tetragonal BaMgZnSi2 (space group #119) / r2SCAN meta-GGA (remark: metallic, and in good metals electrons carry most of the heat) / B/G ratio: 1.30 / speed of sound (longitudinal): 5.28 km/s / sound velocity vT (shear mode): 3.25 km/s / average sound velocity: 3.59 km/s / T_Debye: 381 K / minimal lattice thermal conductivity (k_min): 0.83 W/m-K
monoclinic MgAu2F8 (space group #14) / r2SCAN meta-GGA / B/G ratio: 1.43 / speed of sound (longitudinal): 2.73 km/s / sound velocity vT (shear mode): 1.64 km/s / average sound velocity: 1.81 km/s / T_Debye: 224 K / minimal lattice thermal conductivity (k_min): 0.58 W/m-K
orthorhombic CaC2 (space group #71) / r2SCAN meta-GGA / B/G ratio: 3.17 / speed of sound (longitudinal): 6.38 km/s / sound velocity vT (shear mode): 3.01 km/s / average sound velocity: 3.38 km/s / T_Debye: 397 K / minimal lattice thermal conductivity (k_min): 1.1 W/m-K
hexagonal CaNi2Cu3 (space group #191) / r2SCAN meta-GGA (remark: metallic, and in good metals electrons carry most of the heat) / B/G ratio: 2.13 / speed of sound (longitudinal): 5.34 km/s / sound velocity vT (shear mode): 2.87 km/s / average sound velocity: 3.21 km/s / T_Debye: 396 K / minimal lattice thermal conductivity (k_min): 1.1 W/m-K
tetragonal HfIn (space group #123) / r2SCAN meta-GGA (remark: metallic, and in good metals electrons carry most of the heat) / B/G ratio: 1.78 / speed of sound (longitudinal): 4.05 km/s / sound velocity vT (shear mode): 2.30 km/s / average sound velocity: 2.55 km/s / T_Debye: 274 K / minimal lattice thermal conductivity (k_min): 0.62 W/m-K
WZ InAs / r2SCAN+rVV10 / B/G ratio: 2.14 / speed of sound (longitudinal): 4.16 km/s / sound velocity vT (shear mode): 2.23 km/s / average sound velocity: 2.49 km/s / T_Debye: 244 K / minimal lattice thermal conductivity (k_min): 0.52 W/m-K; vs experiment: InAs (F-43m): longitudinal speed of sound = 4.2 km/s, transverse speed of sound = 2.35 km/s; InAs (sphalerite, F-43m): Debye temperature = 249 K
tetragonal BeCN2 (space group #119) / r2SCAN meta-GGA / B/G ratio: 3.20 / speed of sound (longitudinal): 9.10 km/s / sound velocity vT (shear mode): 4.27 km/s / average sound velocity: 4.81 km/s / T_Debye: 677 K / minimal lattice thermal conductivity (k_min): 2.2 W/m-K
MnTeO4 (space group P2/c) / r2SCAN+U / B/G ratio: 2.18 / speed of sound (longitudinal): 6.24 km/s / sound velocity vT (shear mode): 3.33 km/s / average sound velocity: 3.72 km/s / T_Debye: 486 K / minimal lattice thermal conductivity (k_min): 1.4 W/m-K
monoclinic Na5Cr3F14 (space group #14) / r2SCAN+U / B/G ratio: 1.66 / speed of sound (longitudinal): 5.09 km/s / sound velocity vT (shear mode): 2.94 km/s / average sound velocity: 3.27 km/s / T_Debye: 421 K / minimal lattice thermal conductivity (k_min): 1.1 W/m-K
Pt6AlSn (space group P4/mmm) / r2SCAN meta-GGA (remark: metallic, and in good metals electrons carry most of the heat) / B/G ratio: 2.87 / speed of sound (longitudinal): 4.40 km/s / sound velocity vT (shear mode): 2.14 km/s / average sound velocity: 2.41 km/s / T_Debye: 288 K / minimal lattice thermal conductivity (k_min): 0.78 W/m-K
monoclinic VMo2S4 (space group #12) / r2SCAN meta-GGA / B/G ratio: 1.40 / speed of sound (longitudinal): 5.99 km/s / sound velocity vT (shear mode): 3.63 km/s / average sound velocity: 4.01 km/s / T_Debye: 468 K / minimal lattice thermal conductivity (k_min): 1.1 W/m-K
YNi2Al5 (space group Immm) / r2SCAN meta-GGA (remark: metallic, and in good metals electrons carry most of the heat) / B/G ratio: 1.61 / speed of sound (longitudinal): 6.76 km/s / sound velocity vT (shear mode): 3.94 km/s / average sound velocity: 4.37 km/s / T_Debye: 515 K / minimal lattice thermal conductivity (k_min): 1.3 W/m-K
tetragonal Ba3Y2F12 (space group #127) / r2SCAN meta-GGA / B/G ratio: 2.66 / speed of sound (longitudinal): 4.24 km/s / sound velocity vT (shear mode): 2.12 km/s / average sound velocity: 2.38 km/s / T_Debye: 283 K / minimal lattice thermal conductivity (k_min): 0.75 W/m-K
C2H12F6N2Si (space group Pnnm) / r2SCAN+rVV10 / B/G ratio: 3.67 / speed of sound (longitudinal): 3.73 km/s / sound velocity vT (shear mode): 1.67 km/s / average sound velocity: 1.88 km/s / T_Debye: 273 K / minimal lattice thermal conductivity (k_min): 0.94 W/m-K
tetragonal La4YMg5 (space group #123) / r2SCAN meta-GGA (remark: metallic, and in good metals electrons carry most of the heat) / B/G ratio: 1.71 / speed of sound (longitudinal): 3.87 km/s / sound velocity vT (shear mode): 2.22 km/s / average sound velocity: 2.47 km/s / T_Debye: 235 K / minimal lattice thermal conductivity (k_min): 0.47 W/m-K
rhombohedral CaTi(BO3)2 (space group #148) / r2SCAN meta-GGA / B/G ratio: 2.00 / speed of sound (longitudinal): 8.20 km/s / sound velocity vT (shear mode): 4.49 km/s / average sound velocity: 5.01 km/s / T_Debye: 682 K / minimal lattice thermal conductivity (k_min): 2.0 W/m-K
monoclinic RhGe13Si17P (space group #6) / r2SCAN meta-GGA (remark: metallic, and in good metals electrons carry most of the heat) / B/G ratio: 1.53 / speed of sound (longitudinal): 6.54 km/s / sound velocity vT (shear mode): 3.86 km/s / average sound velocity: 4.28 km/s / T_Debye: 462 K / minimal lattice thermal conductivity (k_min): 1.0 W/m-K
Ag3Sc(AsO4)2 (space group C2/m) / r2SCAN meta-GGA / B/G ratio: 5.37 / speed of sound (longitudinal): 4.65 km/s / sound velocity vT (shear mode): 1.80 km/s / average sound velocity: 2.04 km/s / T_Debye: 255 K / minimal lattice thermal conductivity (k_min): 0.81 W/m-K
Rb2TiBr6 (space group Fm-3m) / r2SCAN+rVV10 / B/G ratio: 1.93 / speed of sound (longitudinal): 2.69 km/s / sound velocity vT (shear mode): 1.49 km/s / average sound velocity: 1.66 km/s / T_Debye: 157 K / minimal lattice thermal conductivity (k_min): 0.32 W/m-K
tetragonal Ru2In2Ga (space group #127) / r2SCAN meta-GGA (remark: metallic, and in good metals electrons carry most of the heat) / B/G ratio: 2.43 / speed of sound (longitudinal): 4.95 km/s / sound velocity vT (shear mode): 2.55 km/s / average sound velocity: 2.85 km/s / T_Debye: 328 K / minimal lattice thermal conductivity (k_min): 0.83 W/m-K
triclinic C11H12N4O8Zn2 (space group #2) / r2SCAN+rVV10 / B/G ratio: 2.88 / speed of sound (longitudinal): 4.03 km/s / sound velocity vT (shear mode): 1.96 km/s / average sound velocity: 2.21 km/s / T_Debye: 312 K / minimal lattice thermal conductivity (k_min): 1.0 W/m-K
rhombohedral RuRh2IrGa4 (space group #166) / r2SCAN meta-GGA (remark: metallic, and in good metals electrons carry most of the heat) / B/G ratio: 2.31 / speed of sound (longitudinal): 5.46 km/s / sound velocity vT (shear mode): 2.86 km/s / average sound velocity: 3.20 km/s / T_Debye: 400 K / minimal lattice thermal conductivity (k_min): 1.1 W/m-K
monoclinic C4H7KO6 (space group #9) / r2SCAN+rVV10 / B/G ratio: 2.43 / speed of sound (longitudinal): 4.98 km/s / sound velocity vT (shear mode): 2.57 km/s / average sound velocity: 2.88 km/s / T_Debye: 403 K / minimal lattice thermal conductivity (k_min): 1.2 W/m-K
ZrTi6Sb6 (space group P6/mmm) / r2SCAN meta-GGA (remark: metallic, and in good metals electrons carry most of the heat) / B/G ratio: 1.49 / speed of sound (longitudinal): 5.29 km/s / sound velocity vT (shear mode): 3.15 km/s / average sound velocity: 3.48 km/s / T_Debye: 382 K / minimal lattice thermal conductivity (k_min): 0.88 W/m-K